Formula	Symmetry	Method	Energy offset between the first and second valence bands [eV]
UHg2PbO6	R-3	DFT-r2SCAN	0.52
Sn2IrCoTa2	Pm	DFT-r2SCAN	0.00
MgSiO3	Pna2_1	DFT-r2SCAN	0.00
CdRb2GeBr6	R-3	r2SCAN+rVV10	0.98
YLa2K3Se6	C2/m	r2SCAN+rVV10	0.00
Cs3Ag3Bi2	R-3m	r2SCAN+rVV10	0.16
AgB3O5	Pna2_1	DFT-r2SCAN	0.04
NbRb3Po4	I-43m	r2SCAN+rVV10	0.00
PaPdRbS3	Cmcm	r2SCAN+rVV10	0.00
HfO2	Pmn2_1	DFT-r2SCAN	0.00
C5H13N3O3	P-1	r2SCAN+rVV10	0.02
Sc11Sb3O24	P1	DFT-r2SCAN	0.01
MgBr2	P-3m1	r2SCAN+rVV10	0.09
LiTcO4·3H2O	P6_3mc	r2SCAN+rVV10	0.00
Pb3Cs2	C2/c	DFT-r2SCAN	0.43
C14H14Zr	Cc	r2SCAN+rVV10	0.00
BaSiB2O6	R-3	DFT-r2SCAN	0.34
CdNaKO2	C2/c	DFT-r2SCAN	0.13
LuAsP4	P21/m	DFT-r2SCAN	0.13
AlAg2F5	Cmcm	DFT-r2SCAN	0.16
Zn4CdTe4Se	Imm2	r2SCAN+rVV10	0.00
HgTl3Na3Br8	R-3m	r2SCAN+rVV10	0.37
KLiAgPS4	I-4	DFT-r2SCAN	0.67
AlIn3Sb4	I-42m	r2SCAN+rVV10	0.00